{"compound": "hafnon (hafnium orthosilicate)", "system": "point defect Y(Hf), charge 0, spin 1/2, about C1 symmetry, nucleus: Y with 8 O at 2.21 to 2.39 Å, part of the defect, 4.8 Å from the atom with the most spin", "method": "HSE06", "remark": "the defect's images may have set the spin's place; the isotropic part lacks core polarization", "isotropic part of the ⁸⁹Y hyperfine tensor [MHz]": -1.90, "⁸⁹Y uniaxial hyperfine constant (A∥ − a_iso)/2 [MHz]": -0.74}
{"compound": "otherwise hydrogen-terminated Si(110) surface", "system": "reaction BCl3(g) → BCl2* + Cl* (dissociative adsorption) at two top atoms that face each other across a trough (bare Si and bare Si), 1.25 nm² cell", "method": "RPBE//r2SCAN+rVV10", "remark": "not checked against measurements", "reaction energy ΔE, separated reactants → product [eV]": -1.43}
{"compound": "decomposition of HCHO* to CH2* + O* over Ir(111) in the presence of coadsorbed cyclopentadienyl (Cp) at 1.9 nm⁻²", "system": "1.61 nm² cell", "method": "harmonic transition-state theory on optB88-vdW//rev-vdW-DF2", "remark": "the same calculation in rev-vdW-DF2 missed its lab check on clean surfaces' barriers; the layer has a lower arrangement that the search missed; any barrier to entering the layer is left out", "log10 of the reactive uptake coefficient at 300 °C, excluding site blocking by the layer": -4.2}
{"compound": "zinc-blende indium(III) phosphide", "system": "point defect Sr(In), charge -1", "method": "r2SCAN", "on-site IFC of Sr (isotropic) [eV/Å²]": 7.1}
{"compound": "clean W(110)", "system": "band of the antisymmetric deformation of CH3 bonded to N (the lower in wavenumber of 2 such; 2 modes per cell) at the reacting site after the step SiMe3(NMe2) → SiMe3* + NMe2*, 1.1 nm² cell", "method": "PBEsol", "remark": "such values missed their lab check in r2SCAN+rVV10; the product may have lower forms", "harmonic vibrational frequency (intensity-weighted average) [cm-1]": 1298}
{"compound": "zinc-blende gallium(III) phosphide", "system": "point defect Au(Ga)", "method": "r2SCAN with HSE06 band edges", "max. stable charge state q [e]": 0.00, "minimum stable charge state [e]": -2}
{"compound": "GaN(10-10), starting from the clean surface, with 1.0 N per nm² each exchanged for 3 Br", "system": "0.99 nm² cell", "method": "r2SCAN+rVV10", "initial mean Bader charge of surface Ga later bonded to 1 added Br [e]": 1.62, "average Bader charge on surface Ga atoms with 1 added Br, after surface modification [e]": 1.61, "initial mean bond distance to back-bonded N neighbours, intact bonds, for surface Ga that takes up 1 added Br [Å]": 1.918, "average backbond length to N after the modification for surface Ga bound to 1 of the added Br (intact backbonds only) [Å]": 1.941}
{"compound": "Hf(HCl)CpNCl2 adsorbed on Hf/N-terminated HfN(100)", "method": "RPBE//rev-vdW-DF2", "remark": "the same calculation in rev-vdW-DF2 missed its lab check; an adsorbate's ring lies on the surface, and has nearly left its metal; some starts fell apart, so it may be short-lived", "E_f [Hf(s)/CH4(g)/HCl(g)/NH3(g)/H2(g) references] [eV]": 1.29}
{"compound": "cubic tantalum metal", "space_group": "Im-3m, cubic", "system": "Ta-site Ru impurity at the mixed dislocation (b = 1/2⟨111⟩, character angle 71°), Burgers vector 1/2⟨111⟩, line along ⟨111⟩, glide plane (110), one defect per 8.5 Å of line", "method": "PBEsol", "shortest bond length of Ru at the dislocation core [Å]": 2.49, "Löwdin charge on Ru at the dislocation core [e]": 0.17, "distance r from the core center, most stable site [Å]": 1.4, "excess Voronoi volume of its most stable site in the clean dislocation core [%]": -4.4}
{"compound": "tin-doped Hf0.5Zr0.5O2, monoclinic P21/c polymorph, 6.25% cation-site doping", "system": "clamped to the polar phase's (111) plane at -2% biaxial strain, in its own lowest orientation, one quasi-random Hf15Zr15Sn2O64 cell", "method": "HSE06 on r2SCAN+rVV10 geometries", "remark": "not checked against measurements; the monoclinic phase is strongly distorted", "HOMO energy relative to the polar Pca2_1 film, anion-aligned [eV]": -0.15, "conduction band minimum relative to that of the polar Pca21 film (aligned at the anions) [eV]": 0.08}
{"compound": "OH-terminated α-cristobalite SiO2(101) with 4.9 OH nm⁻² as single silanols", "system": "reaction O-SiCl3* + H2 → O-SiHCl2* + HCl (co-reactant's ligand exchange; following O-H* + SiCl4 → O-SiCl3* + HCl; the grafted Si is bonded to one O of the surface), 1.63 nm² cell", "method": "rev-vdW-DF2//r2SCAN+rVV10", "remark": "not checked against measurements", "initial-state adsorption energy ΔE_ads (negative if energetically favourable) [eV]": -0.07, "final-state energy with the by-product desorbed, referenced to the isolated reactants [eV]": 0.92, "reaction energy at the best site found, after byproduct desorption and relative to the separated reactants [eV]": 0.82, "ΔE_rxn from separated reactants to products still adsorbed on the surface [eV]": 0.69, "desorption energy of the gas-phase product [eV]": 0.23}
{"compound": "pristine MgO(100)", "system": "O atom (bonded to H and C, and to Mg of the surface; donating an H bond to O) of intact adsorbed iPrOH, coverage 0.71 per nm²", "method": "PBEsol ΔSCF on r2SCAN+rVV10 geometries", "O 1s core-level binding energy (CLBE, from the surface's pre-adsorption vacuum level, aligned to one measured peak) [eV]": 537.15, "ΔBE(O 1s) vs. the substrate peak [eV]": 3.11}
{"compound": "amorphous In-Ga oxide (In:Ga = 1:5)", "system": "Ga atom (bonded to 5 O; to 4 O without the defect; 3.36 Å from the defect) at an O vacancy holding one H (charge +1; as H on metal; the missing O was bonded to 3 Ga; nearest metals Ga at 1.8 Å, Ga at 2.0 Å, Ga at 2.1 Å, Ga at 3.1 Å and Ga at 3.6 Å)", "method": "r2SCAN", "remark": "such values missed their lab check; a learned potential made the glass", "⁷¹Ga quadrupolar coupling constant C_Q [MHz]": -21.7, "quadrupolar asymmetry parameter η_Q": 0.86}
{"compound": "(0001)-oriented α-Al2O3 with its surface hydroxylated to 15.3 bridging OH per nm²", "system": "Ti atom (in ClTi; bonded to Cl, and to 3 O of the surface) of the adsorbed product of the step O-H* + (O)2TiCl2* → (O)3TiCl* + HCl (earlier: TiCl4 binds at O-H and loses Cl as HCl, then the grafted group loses Cl as HCl to another O-H), coverage 0.73 per nm²", "method": "r2SCAN on r2SCAN+rVV10 geometries", "remark": "the product may have lower forms; less sure, as electrons probably drifted into a level that the hole pulls down", "Bader charge on core-ionised Ti, counting the hole's positive charge [e]": 1.97, "ΔN_Bader of the adsorbate (core-hole state minus ground state, overestimates charge transfer)": 0.95}
{"compound": "bare RuAl(110) following nitrogen adsorption, 8.0 × 10¹⁴ cm⁻² N added", "system": "1.00 nm² cell", "method": "r2SCAN+rVV10", "remark": "a rebuilt layer, which a real surface needn't reach; r2SCAN+rVV10's magnetism here may be an artefact", "initial mean Bader charge of surface Ru later bonded to 1 added N [e]": -1.88, "average Bader charge on surface Ru atoms with 1 added N, after surface modification [e]": -0.80, "initial mean bond distance to back-bonded Al neighbours, intact bonds, for surface Ru that takes up 1 added N [Å]": 2.575, "average backbond length to Al after the modification for surface Ru bound to 1 of the added N (intact backbonds only) [Å]": 2.652}
{"compound": "fluorinated (-111)-oriented slab of monoclinic HfO2 with 18.3 × 10¹⁴ fluorine atoms per cm²", "system": "reaction Hf* + CH3CN(g) → Hf(CH3CN)* at a top Hf atom (originally bonded to 6 F; already out on the surface, 6.3 Å from its lattice site), in a rebuilt form of the surface, 1.31 nm² cell", "method": "HSE06-D3(BJ)//r2SCAN+rVV10", "remark": "not checked against measurements; the surface has many rebuilt forms, and lower ones may exist; the surface is metastable, as it has a lower form", "reaction energy for uptake of the ligand [eV]": -1.15}
{"compound": "cubic diamond (carbon)", "system": "Be(C)-Be(C) associate, charge -2, atom: Be with 3 C at 1.60 Å and 1 Be at 2.00 Å, part of the defect", "method": "HSE06 ΔSCF on r2SCAN geometries", "remark": "such values missed their lab check, which had only other elements; one k-point can split like atoms by about 0.3 eV", "Be 1s XPS chemical shift vs. Be on the C site (q = -2) [eV]": 2.28}
{"compound": "TiSi2", "space_group": "Fddd", "system": "free-standing 0.87 nm thick (111) film, with a the shortest axis and c the longest, 14 atomic layers, both faces Si-terminated and cut 0.28 Å above the next Si layer, with 4.4 H atoms/nm² adsorbed in an ordered layer on the top face, 300 K, current along [10-1]", "method": "r2SCAN", "remark": "not checked against measurements", "ballistic conductance per unit width [G₀/nm]": 3.81, "ballistic conductance normalised to cross-sectional area [×10¹⁵ S/m²]": 0.340, "per-area ballistic conductance ratio (G/A)/(G/A)_bulk": 0.583, "conductivity relative to bulk at the same constant relaxation time": 0.360}
{"compound": "aqueous conversion of [Fe(C3H2O4)(OH)(H2O)2]⁻ (trigonal bipyramidal, quintet, ligand bound by 2 carboxyl O) to [Fe(C3H2O4)(OH)(H2O)]⁻ (tetrahedral, quintet, ligand bound by 2 carboxyl O)", "system": "balanced by liquid water; ligand, in any protonation state: malonate", "method": "LC-ωPBE-D3(BJ)/SMD//B3LYP-D4 with no outer waters", "remark": "not checked against measurements", "ΔG° at 25 °C [kJ/mol]": 2.9}
{"compound": "H-terminated 4H-SiC(0001) (one H per surface Si atom)", "system": "etch step (*C)3Si• + COF2(g) → (*C)3SiF + COF(g) (the dangling bond taking F from COF2), 0.98 nm² cell", "method": "HSE06-D3(BJ)//r2SCAN+rVV10 with a ωB97M-V cluster correction", "remark": "not checked against measurements; on the hexagonally stacked one of this polytype's two terraces", "binding energy of the reactant to the surface (negative if bound) [eV]": -0.14, "ΣE(isolated products) − ΣE(isolated reactants) [eV]": -1.47, "E(adsorbed products) − E(separated reactants) [eV]": -1.63, "desorption energy of the gas-phase product [eV]": 0.16}
{"compound": "dissociation of SiCl3N(C(CH3)(NCH3))(CH3)* into SiCl2N(C(CH3)(NCH3))(CH3)* and Cl* on Co/Si-terminated CoSi2(110)", "method": "rev-vdW-DF2", "remark": "this method missed its lab check; a lower, chelated state may have been missed; the saddle is mainly another motion than the bond's breaking", "forward activation barrier from the adsorbed reactant [eV]": 0.40}
{"compound": "F diffusion along the Σ5 (001) twist grain boundary in bcc Mo", "method": "RPBE", "remark": "the same calculation in r2SCAN missed its lab check", "energy of substitutional F relative to the lowest-energy F configuration there [eV]": 0.38, "energy penalty for interstitial occupancy by F relative to its most stable state there [eV]": 0.00}
{"compound": "the reaction CH2NN* → CH2* + N2* on Pt(111)", "method": "RPBE//rev-vdW-DF2", "forward activation barrier from the adsorbed reactant [eV]": 0.40}
{"compound": "H-transfer step from adsorbed SiHC(CH3)(NCH3)2 to the Co(0001) surface, SiHC(CH3)(NCH3)2* → SiC(CH3)(NCH3)2* + H*", "method": "RPBE//rev-vdW-DF2", "forward activation barrier from the adsorbed reactant [eV]": 0.09}
{"compound": "amorphous multicomponent oxide with In, Ga and Zn cations in a mole ratio of 1:3:6", "system": "O atom (bonded to 1 In, 1 Ga and 2 Zn; 3.32 Å from the defect) at an O vacancy (charge 0; the missing O was bonded to 1 Ga and 3 Zn; nearest metals Zn at 1.4 Å, Ga at 1.6 Å, Zn at 2.4 Å, Zn at 2.6 Å and Zn at 3.3 Å)", "method": "r2SCAN", "remark": "such values missed their lab check; a learned potential made the glass; includes a lasting rearrangement of the glass", "C_Q(¹⁷O) [MHz]": 1.63, "quadrupolar asymmetry parameter η_Q": 0.70}
{"compound": "a-GaZnO (Ga:Zn = 2:1)", "system": "Zn atom (neighbours O at 1.95, 1.96, 2.03 and 2.46 Å; nearest metal Zn at 3.01 Å; 2.07 Å from the defect) at an O vacancy with one H 3.0 Å away (charge 0; as H on metal; the missing O was bonded to 2 Ga and 2 Zn; the metals nearest to the vacant site are Ga at 1.9 Å, Zn at 2.1 Å, Ga at 2.1 Å, Zn at 3.2 Å and Ga at 3.2 Å)", "method": "HSE06 on r2SCAN geometries", "remark": "a learned potential made the glass; this form is never the stable one in HSE06", "s contribution to the local spin moment in the PAW sphere [electrons]": 0.012, "p-projected spin density integrated over the atomic PAW sphere [electrons]": 0.012, "d-projected spin population within the atomic PAW sphere [electrons]": 0.005}
{"compound": "zinc-blende ZnS", "space_group": "F-43m", "system": "P on S's site, charge +3, atom: S with 1 P at 2.17 Å and 3 Zn at 2.31 to 2.53 Å, 2.2 Å from the defect", "method": "PBEsol ΔSCF on r2SCAN geometries", "remark": "such values missed their lab check, which had only other elements", "S 2p core-electron binding energy shift (ΔCEBE) relative to the pristine lattice [eV]": 1.91}
{"compound": "SiH3N(CH3)2 + H2O2 → SiH3OOH + HN(CH3)2 (gas-phase protonolysis)", "method": "ωB97M-V//ωB97X-D3(BJ)", "remark": "this method missed its lab check on activation energies", "298 K activation enthalpy for the singlet channel measured from the separated-reactant asymptote [kJ/mol]": 40.5}
{"compound": "clean (-111)-oriented monoclinic HfO2 surface", "system": "surface Hf atom (bonded to 6 O, and to I of the adsorbate; 1.4 Å below the adsorbate-free surface's top heavy atom; one of 4 alike) beside reacted TiI4 (split into I3Ti (on Hf and O) and I (on Hf)), coverage 0.76 per nm²", "method": "r2SCAN+rVV10", "remark": "other products may be lower", "min. Hf-O bond distance [Å]": 2.01, "maximum Hf–O bond length [Å]": 2.22, "Hf–I bond length to the adsorbate [Å]": 3.21}
{"compound": "bilayer of GaSe-type GaInSe2 (Se-In-Ga-Se from the bottom) on ZrSe2 sliding from AbC AbbA to AbC BccB stacking", "system": "sites lettered from the bottom, anions in capitals, strained to a common lattice", "method": "r2SCAN+rVV10", "remark": "not checked against measurements", "cell parameter a [Å]": 3.832, "equi-biaxial in-plane strain ε_∥ in ZrSe2 [%]": 1.07, "biaxial strain of the GaSe-type GaInSe2 (Se-In-Ga-Se from the bottom) layer [%]": -1.04, "magnitude of the electrostatic potential step across a lone GaSe-type GaInSe2 layer on this lattice [V]": 0.293, "change in the electrostatic potential rise from the vacuum below to the vacuum above [mV]": -43.8, "switchable 2D polarization (half the absolute change in out-of-plane dipole moment per unit area) [pC/m]": 0.194}
{"compound": "O interstitial near where Al2SiO5 meets the (0001) face of GaN", "system": "0.0 Å into the amorphous Al2SiO5 from interface 2, the N face, (000-1), of GaN against Al2SiO5, bonded to 1 Al + 3 Ga at charge +2, bonded to 1 Ga + 2 Si at charge -2", "method": "TASK", "remark": "one site in one model; shallow levels aren't counted; includes a wider rearrangement of the stack; the defect moves or rebonds away from this site; its depth differs with its charge", "charge state with minimum formation energy at the GaN VBM [e]": 2, "equilibrium charge state with E_F at the conduction band edge of GaN [e]": -2}
{"compound": "clean Ni(111)", "system": "C atom (in C2H5; bonded to 3 H and C) of the adsorbed product of the step ZnEt2 → ZnEt* + Et*, coverage 1.20 per nm²", "method": "PBEsol ΔSCF on r2SCAN+rVV10 geometries", "remark": "not checked against measurements; the product may have lower forms", "ΔBE (C 1s, adsorbate-free surface WF added) vs. C bonded to 3 H and C in DEZn gas [eV]": -0.85}